Simulation summary

rev-vdW-DF2 predicts that trigonal elemental selenium (shear strain of +1.5% between the [11-20] and [0001] directions) (remark: doubtful: it relaxed to a cell whose proportions differ from the given one's by over 8%) has a strong-absorption edge at α = 10 × 10⁴ cm⁻¹ of 1.098 eV, a reflectivity R(λ = 589 nm) of 56.43 %, a RI at 589 nm of 5.984, an imaginary refractive index (589 nm) of 2.481, a RI at 193 nm of 1.372 and an imaginary refractive index (193 nm) of 1.263. In the lab, unstrained Se (P3121) shows a refractive index of 3 (at 589 nm, in the basal plane, 298 K).

r2SCAN+D3(BJ) predicts that Hf2SnS4Se2 (space group P3m1, no. 156) ((0001) in-plane biaxial strain of +1.5%) has a strong-absorption edge at α = 10 × 10⁴ cm⁻¹ of 2.188 eV, a reflectivity R(λ = 589 nm) of 32.79 %, a RI at 589 nm of 3.647, an imaginary refractive index (589 nm) of 0.330, a RI at 193 nm of 2.448 and an imaginary refractive index (193 nm) of 1.867.

SCAN predicts that KNiO6I (space group P312, no. 149) has a strong-absorption edge at α = 10 × 10⁴ cm⁻¹ of 2.119 eV, a reflectivity R(λ = 589 nm) of 27.09 %, a RI at 589 nm of 3.105, an imaginary refractive index (589 nm) of 0.428, a RI at 193 nm of 1.333 and an imaginary refractive index (193 nm) of 0.571.

PBEsol0 predicts that Ba2Bi2O5 (space group P21/c) has a strong-absorption edge at α = 10 × 10⁴ cm⁻¹ of 4.562 eV, a reflectivity R(λ = 589 nm) of 13.47 %, a RI at 589 nm of 2.160, an imaginary refractive index (589 nm) of 0.000, a RI at 193 nm of 2.507 and an imaginary refractive index (193 nm) of 1.256.

DFT (r2SCAN) predicts that NaYbF3 (space group Pm-3m, no. 221) has a strong-absorption edge at α = 10 × 10⁴ cm⁻¹ of 7.198 eV, a reflectivity R(λ = 589 nm) of 2.601 %, a RI at 589 nm of 1.385, an imaginary refractive index (589 nm) of 0.000, a RI at 193 nm of 1.519 and an imaginary refractive index (193 nm) of 0.051.

hybrid DFT (HSE06) gives AgAlGeS4 (space group P1, no. 1) a strong-absorption edge at α = 10 × 10⁴ cm⁻¹ of 3.430 eV, a reflectivity R(λ = 589 nm) of 20.10 %, a RI at 589 nm of 2.616, an imaginary refractive index (589 nm) of 0.144, a RI at 193 nm of 2.542 and an imaginary refractive index (193 nm) of 1.173.

DFT (r2SCAN) gives BaZn2As2 (space group P-3m1, no. 164) ((0001) in-plane biaxial strain of -1%) a strong-absorption edge at α = 10 × 10⁴ cm⁻¹ of 1.709 eV, a reflectivity R(λ = 589 nm) of 40.22 %, a RI at 589 nm of 4.020, an imaginary refractive index (589 nm) of 1.303, a RI at 193 nm of 1.223 and an imaginary refractive index (193 nm) of 2.367.

DFT-PBEsol predicts that Al2Ga2P3As (space group P3m1, no. 156) has a strong-absorption edge at α = 10 × 10⁴ cm⁻¹ of 2.644 eV, a reflectivity R(λ = 589 nm) of 33.95 %, a RI at 589 nm of 3.790, an imaginary refractive index (589 nm) of 0.085, a RI at 193 nm of 1.196 and an imaginary refractive index (193 nm) of 2.745.

rev-vdW-DF2 gives lead sulphide (PbS) (space group Cmcm, no. 63) (P = 6 GPa) a strong-absorption edge at α = 10 × 10⁴ cm⁻¹ of 1.582 eV, a reflectivity R(λ = 589 nm) of 49.79 %, a RI at 589 nm of 5.261, a RI at 193 nm of 1.031 and an imaginary refractive index (193 nm) of 2.139. In experiments on PbS (galena, Fm-3m) at ambient pressure, the refractive index is 4.3 (at 589 nm).

r2SCAN-L gives In3Al2P5 (space group R3m) a strong-absorption edge at α = 10 × 10⁴ cm⁻¹ of 2.664 eV, a reflectivity R(λ = 589 nm) of 30.76 %, a RI at 589 nm of 3.481, an imaginary refractive index (589 nm) of 0.168, a RI at 193 nm of 1.277 and an imaginary refractive index (193 nm) of 2.633.

r2SCANh+SOC gives CaSn2S3 (space group P-3m1, no. 164) a strong-absorption edge at α = 10 × 10⁴ cm⁻¹ of 2.296 eV, a reflectivity R(λ = 589 nm) of 35.88 %, a RI at 589 nm of 3.974, an imaginary refractive index (589 nm) of 0.227, a RI at 193 nm of 1.322 and an imaginary refractive index (193 nm) of 2.104.

MS-B86bl gives CdPbSeTe (space group P4/nmm, no. 129) a strong-absorption edge at α = 10 × 10⁴ cm⁻¹ of 1.337 eV, a reflectivity R(λ = 589 nm) of 56.77 %, an imaginary refractive index (589 nm) of 3.152, a RI at 193 nm of 1.275 and an imaginary refractive index (193 nm) of 1.669.